ordered Zr0.5Ti0.5Se2 [P2/m, monoclinic] by LDA (remark: doubtful: it includes the strain energy of another functional's geometry) => mixing energy relative to TiSe2 and ZrSe2 in the P-3m1 structure 23.20 meV/atom
ordered Zr0.75Ti0.25Se2 [P-3m1, trigonal] by r²SCAN+D3(BJ) => mixing energy relative to TiSe2 and ZrSe2 in the P-3m1 structure 14.75 meV/atom